Calculated properties

Within MACE-MPA-0 (machine-learned potential), CdGa4P4Se [R3m] (+1% uniaxial strain along [0001], other dimensions held) is found to have a strain energy of 0.950 meV atom⁻¹ and a uniaxial tensile stress (negative in compression) of 1.356 GPa.